formula, space group, case, theory, avg. NN distance r_NN [angstrom], "⟨d_NN⟩ (Ir site, 6-fold coordination) [angstrom]"
LaIr2, Fd-3m, on the lattice of LaPt2, DFT (PBEsol), 2.896, 2.738